Compound	System	Theory	Remark	Result
sinoite (disilicon dinitride oxide)	silicon-site antimony, in its lowest form at each charge	HSE06	not checked against measurements	relaxation volume (charge +1, Fermi level at the valence band top) 7.1 Å³; relaxation volume (charge +1, Fermi level at the conduction band bottom) 16.3 Å³; slope of the formation energy with tensile biaxial strain in the (001) plane (charge +1, Fermi level at the valence band top) -108 meV/%; slope of the formation energy with tensile strain under uniaxial stress along [100] (charge +1, Fermi level at the valence band top) -36 meV/%
gas-phase reaction WCp2H2 + H2O → WCp2H(OH) + H2	-	transition-state theory on PBE0-D3(BJ)	not checked against measurements; the barrier from the reactants' complex may be much higher	log10 of the rate per molecule in s⁻¹ under 100 Pa of the co-reactant (200 °C) -20.0; log10 of the rate per molecule in s⁻¹ under 100 Pa of the co-reactant (300 °C) -16.0; log10 of the rate per molecule in s⁻¹ under 100 Pa of the co-reactant (400 °C) -13.2